Crystal	Symmetry	Case	Functional	Result
silver tantalum telluride Ag3TaTe4	P-43m	temperature: 300, bands: hse06, carriers: electrons, doping: 19	AMSET without the carriers' screening of phonons (r2SCAN's bands fitted to HSE06's, with spin-orbit coupling)	relative contribution of polar optical phonons to electron scattering in the pure crystal at 300 K 77 %; inverse electron lifetime due to polar phonons in the impurity-free crystal at 300 K 41.0 per ps; S (AMSET, ne = 10¹⁹ cm⁻³, T = 300 K) -444 μV K⁻¹
Bi2S3	P63mc	temperature: 300, bands: hse06, carriers: electrons, doping: 19	AMSET (r2SCAN's bands fitted to HSE06's, with spin-orbit coupling)	relative contribution of polar optical phonons to electron scattering in the pure crystal at 300 K 96 %; S (AMSET, ne = 10¹⁹ cm⁻³, T = 300 K) -170 μV K⁻¹
tin selenide SnSe2	Pmc21	temperature: 300, bands: hse06, carriers: electrons, doping: 19	AMSET (r2SCAN's bands fitted to HSE06's, with spin-orbit coupling)	relative contribution of polar optical phonons to electron scattering in the pure crystal at 300 K 98 %; inverse electron lifetime due to polar phonons in the impurity-free crystal at 300 K 59.9 per ps; electrical conductivity σ calculated with AMSET for 10¹⁹ cm⁻³ electron doping at 300 K 446 S/cm; S (AMSET, ne = 10¹⁹ cm⁻³, T = 300 K) -111 μV K⁻¹